Simulation summary

orthorhombic NaYZr₂O₆ in Amm2, No. 38 (initial space group Cm) was studied in PBE, where its relative total energy (Amm2 phase taken as zero) equals 0.00 meV per atom.
hexagonal Fe₂CoNi in P6̄m2, No. 187 was studied in PBEsol, where its cell volume per atom equals 11 Å3/atom.
Within PBEsol, M-yttrium tantalate in C2/c, No. 15 is found to have a relative total energy (P2/c phase taken as zero) of 5.85 meV per atom.
A two-dimensional crystal of Mo₂Se₂TeS was studied in PBE, where its work function φ equals 4.9 eV.
Within PBE+D3(BJ), trigonal NbMoSe₃S in P3m1, No. 156 (-1.5% (0001) biaxial strain) is found to have a lattice constant a of 3.273 Å, a cell parameter along the c axis of 12.49 Å, a density of 6.562 g/cm^3, a ⟨dNN⟩ of 2.508 Å, a distance from sulfur to the closest atom in its first coordination shell of 2.445 Å and a longest S bond length in the first coordination shell of 2.445 Å.
monoclinic TaNbO₅ in Cm, No. 8 (-2.25% biaxial strain parallel to (001), zero out-of-plane strain) was studied in GLLB-SC, where its mh* (harmonic average over directions) equals 1.593 m_0.
Within PBE+D3(BJ), hexagonal gallium(II) sulfide in P6₃/mmc, No. 194 is found to have a calculated bandgap of 0.0 eV. Experiment gives GaS (phase not stated) a band gap of 2.5 eV (indirect, bulk).
Within PBEsol, monoclinic Ga₂Al₂AsSb₃ in Pm, No. 6 (with the lattice vectors of Ga₂Al₂PSb₃) is found to have a ⟨dNN⟩ of 2.543 Å and an average of the 4 shortest interatomic distances from the As site of 2.487 Å.
Within MACE-MPA-0 (machine-learned potential), hexagonal MoSb in P6̄m2, No. 187 is found to have an E_form of 0.3 eV per atom.
cubic PdAu₇ in Fm3̄m, No. 225 was studied in PBE, where its lattice constant a equals 8.256 Å, its density equals 17.53 g/cm^3 and its ⟨dNN⟩ equals 2.919 Å.
orthorhombic Dy₂Ni₃B₆ in Cmmm, No. 65 was studied in PBE, where its cell volume per atom equals 11 Å3/atom.
monoclinic Cd₅S₄Se in Cm, No. 8 was studied in MACE-MPA-0 (machine-learned potential), where its E_form equals -0.6 eV per atom.